Crystal  Case  Method  Remark  Optical permittivity perpendicular to c  Optical permittivity along c
wurtzite GaN with 25% Lu on the cation sublattice  no applied stress, one SQS realization with cell contents Ga36Lu12N48  PBEsol  the same calculation in r2SCAN+rVV10 missed its lab check  6.24  6.41
wurtzite AlN with 33.3% Lu on the cation sublattice  (0001) film, +3% epitaxial strain, one Al32Lu16N48 SQS supercell  r²SCAN  the same calculation in r2SCAN+rVV10 missed its lab check  5.03  5.25
wurtzite-structure GaN containing 25 at.% beryllium and 25 at.% silicon relative to total cations  no applied stress, one SQS realization with cell contents Ga24Be12Si12N48  LDA  the same calculation in r2SCAN+rVV10 missed its lab check  5.17  5.35
wurtzite GaN with 8.33% In on the cation sublattice  (0001) film, 0% epitaxial strain, one Ga44In4N48 SQS supercell  LDA  the same calculation in r2SCAN+rVV10 missed its lab check  5.84  6.02
wurtzite-structure GaN containing 16.7 at.% magnesium and 16.7 at.% titanium relative to total cations  no applied stress, one SQS realization with cell contents Ga32Mg8Ti8N48  r²SCAN  the same calculation in r2SCAN+rVV10 missed its lab check  5.77  6.00
wurtzite AlN with Mg on 16.7% of the cation sites and Ti on 16.7% of the cation sites  (0001) film at +3% biaxial strain, one quasi-random Al32Mg8Ti8N48 cell  r²SCAN  the same calculation in r2SCAN+rVV10 missed its lab check  5.02  5.37
wurtzite AlN with Lu on 16.7% of the cation sites  (0001) film at +2% biaxial strain, one quasi-random Al40Lu8N48 cell  r²SCAN  the same calculation in r2SCAN+rVV10 missed its lab check  4.65  4.82
wurtzite AlN with Y on 16.7% of the cation sites, with the dopants confined to every second basal plane  stress-free, Al40Y8N48 cell  HSE06  the same calculation in r2SCAN+rVV10 missed its lab check  4.62  4.63
wurtzite AlN with 16.7% Sc on the cation sublattice  (0001) film, +2% epitaxial strain, one Al40Sc8N48 SQS supercell  LDA  the same calculation in r2SCAN+rVV10 missed its lab check  4.96  5.23
wurtzite-structure AlN containing 16.7 at.% magnesium and 16.7 at.% hafnium relative to total cations  (0001) film, -3% epitaxial strain, one Al32Mg8Hf8N48 SQS supercell  PBEsol  the same calculation in r2SCAN+rVV10 missed its lab check  5.21  5.49
wurtzite Al0.75Sc0.25N with Zn on 4.17% of the cation sites and Zr on 4.17% of the cation sites  stress-free, one quasi-random Al32Sc12Zr2Zn2N48 cell  LDA  the same calculation in r2SCAN+rVV10 missed its lab check  5.43  5.73
wurtzite Al0.83Sc0.17N with 16.7% In on the cation sublattice  no applied stress, one SQS realization with cell contents Al32Sc8In8N48  PBEsol  the same calculation in r2SCAN+rVV10 missed its lab check  5.42  5.68
wurtzite GaN with 4.17% La on the cation sublattice  no applied stress, one SQS realization with cell contents Ga46La2N48  HSE06  the same calculation in r2SCAN+rVV10 missed its lab check  5.26  5.39
wurtzite Al0.83Sc0.17N with 16.7% La on the cation sublattice  no applied stress, one SQS realization with cell contents Al32Sc8La8N48  r²SCAN+rVV10  this method missed its lab check  5.56  5.62
wurtzite Zn0.67Mg0.33O doped with Sn (4.17% of cation sites), charge-compensated by cation vacancies (4.17% of cation sites)  no applied stress, one SQS realization with cell contents Zn28Mg16Sn2O48  LDA  the same calculation in r2SCAN+rVV10 missed its lab check  4.00  4.12
wurtzite-structure AlN containing 8.33 at.% strontium and 8.33 at.% titanium relative to total cations  no applied stress, one SQS realization with cell contents Al40Sr4Ti4N48  r²SCAN  the same calculation in r2SCAN+rVV10 missed its lab check  4.81  5.06
wurtzite Al0.75Sc0.25N with 12.5% Lu on the cation sublattice  no applied stress, one SQS realization with cell contents Al30Sc12Lu6N48  r²SCAN  the same calculation in r2SCAN+rVV10 missed its lab check  5.05  5.30
wurtzite AlN with La on 33.3% of the cation sites  (0001) film at +1% biaxial strain, one quasi-random Al32La16N48 cell  LDA  the same calculation in r2SCAN+rVV10 missed its lab check  6.65  6.57
wurtzite AlN with Ca on 8.33% of the cation sites and Hf on 8.33% of the cation sites  (0001) film at -1% biaxial strain, one quasi-random Al40Ca4Hf4N48 cell  LDA  the same calculation in r2SCAN+rVV10 missed its lab check  4.93  5.20
wurtzite Al0.75Sc0.25N with 8.33% Si on the cation sublattice and 8.33% C on the anion sublattice  no applied stress, one SQS realization with cell contents Al32Sc12Si4C4N44  PBEsol  the same calculation in r2SCAN+rVV10 missed its lab check  5.49  5.79
wurtzite AlN with 50% Sc on the cation sublattice  (0001) film, +2% epitaxial strain, one Al24Sc24N48 SQS supercell  r²SCAN+rVV10  this method missed its lab check  5.45  6.00
wurtzite Al0.67Sc0.33N with 8.33% Ga on the cation sublattice  (0001) film, -1% epitaxial strain, one Al28Sc16Ga4N48 SQS supercell  r²SCAN  the same calculation in r2SCAN+rVV10 missed its lab check  5.03  5.25
wurtzite-structure AlN containing 12.5 at.% calcium and 12.5 at.% zirconium relative to total cations  no applied stress, one SQS realization with cell contents Al36Ca6Zr6N48  HSE06  the same calculation in r2SCAN+rVV10 missed its lab check  4.69  4.87
wurtzite GaN with 2.08% Mg on the cation sublattice and 2.08% O on the anion sublattice  no applied stress, one SQS realization with cell contents Ga47MgN47O  r²SCAN  the same calculation in r2SCAN+rVV10 missed its lab check  5.33  5.48
wurtzite ZnO doped with Ti (4.17% of cation sites), charge-compensated by cation vacancies (4.17% of cation sites)  no applied stress, one SQS realization with cell contents Zn44Ti2O48  r²SCAN  the same calculation in r2SCAN+rVV10 missed its lab check  4.18  4.24
wurtzite-structure GaN containing 4.17 at.% magnesium and 4.17 at.% hafnium relative to total cations  no applied stress, one SQS realization with cell contents Ga44Mg2Hf2N48  PBEsol  the same calculation in r2SCAN+rVV10 missed its lab check  5.89  6.10
wurtzite AlN with B on 16.7% of the cation sites  (0001) film at +3% biaxial strain, one quasi-random Al40B8N48 cell  r²SCAN  the same calculation in r2SCAN+rVV10 missed its lab check  4.44  4.50
cation-deficient wurtzite Al0.75Sc0.25N with 2.08% of cation sites vacant to compensate O on 6.25% of anion sites  (0001) film, -1% epitaxial strain, one Al35Sc12N45O3 SQS supercell  r²SCAN  the same calculation in r2SCAN+rVV10 missed its lab check  4.63  4.79
wurtzite AlN with 8.33% Si on the cation sublattice and 8.33% C on the anion sublattice  no applied stress, one SQS realization with cell contents Al44Si4C4N44  LDA  the same calculation in r2SCAN+rVV10 missed its lab check  4.66  4.90
wurtzite-structure GaN containing 12.5 at.% lithium and 25 at.% zirconium relative to total cations  no applied stress, one SQS realization with cell contents Ga30Zr12Li6N48  PBEsol  the same calculation in r2SCAN+rVV10 missed its lab check  6.59  6.93
wurtzite GaN with 20.8% Sc on the cation sublattice  no applied stress, one SQS realization with cell contents Ga38Sc10N48  PBEsol  the same calculation in r2SCAN+rVV10 missed its lab check  6.11  6.28
wurtzite-structure AlN containing 12.5 at.% magnesium and 12.5 at.% titanium relative to total cations  no applied stress, one SQS realization with cell contents Al36Mg6Ti6N48  r²SCAN  the same calculation in r2SCAN+rVV10 missed its lab check  4.75  5.08